DFT results

Task: estimate the r²SCAN + SOC result for C₄H₄O₄ in P2₁/c.
Answer: r2SCAN band gap with spin-orbit coupling 3.27 eV

Q: What does r²SCAN give for HoIr₃B₂ in P6/mmm?
A: The reflectance at 450 nm is 46 %, the reflectance at 550 nm is 58 %, the reflectance at 633 nm is 54 % and the reflectance at 650 nm is 52 %.

Task: estimate the r²SCAN result for V₃WS₆ in P6₃22.
Answer: avg. Bader vol. (W) 13.9 Å3, avg. Bader vol. (V) 9.4 Å3 and avg. Bader vol. (S) 19.9 Å3

Q: What does r²SCAN give for CuAu₁₄Sb in Amm2?
A: The volume is 17.6 Å^3/atom.

Q: What does r²SCAN give for Ti₃Fe₈Sn in R3m?
A: The Fermi-level DOS projected onto Ti 3d orbitals (per eV per Ti atom) is 0.54, the Fermi-level DOS projected onto Fe 3d orbitals (per eV per Fe atom) is 0.43, the Fermi-level DOS projected onto Sn 5s orbitals (per eV per Sn atom) is 0.027 and the Fermi-level DOS projected onto Sn 5p orbitals (per eV per Sn atom) is 0.36.

Task: estimate the r²SCAN result for MgHf₂ in I4/mmm.
Answer: volume-normalized absorption cross section of a small nanosphere in water (400–700 nm) 13 μm²/μm³ and volume-normalized absorption cross section of a small nanosphere in water (700–1350 nm) 4.3 μm²/μm³

Task: estimate the r²SCAN result for Mg₃Ga in I4/mmm.
Answer: Fermi-level DOS projected onto Ga 4s orbitals (per eV per Ga atom) 0.054 and Fermi-level DOS projected onto Ga 4p orbitals (per eV per Ga atom) 0.56

Q: What does r²SCAN + SOC give for LaCuSnS3 in P21/m?
A: The VB spin splitting is 0.00 meV, the VB spin-splitting coefficient α is 0.00 eV Å, the energy separation of the spin-split conduction bands is 0.00 meV and the conduction band spin splitting parameter αc is 0.00 eV Å.

Task: estimate the r²SCAN result for Y2Cu4AuGa3 in P-4m2.
Answer: reflectance at 450 nm 37 %, reflectance at 550 nm 62 %, reflectance at 633 nm 77 % and reflectance at 650 nm 78 %

Q: What does r²SCAN give for Ru₄Rh₂Pt₃ in C2/m?
A: The DOS(EF) is 0.97 per eV per atom.

Task: estimate the r²SCAN result for Y₄InAlO in Cmcm.
Answer: K0 70 GPa

Q: What does r²SCAN give for Ca3ZnIn2 in Cmmm?
A: The elastic stiffness C11 is 78.5 GPa, the elastic stiffness C12 is 3.7 GPa, the elastic stiffness C13 is 29.9 GPa, the elastic stiffness C22 is 79.7 GPa, the elastic stiffness C23 is 29.1 GPa and the elastic stiffness C33 is 52.0 GPa.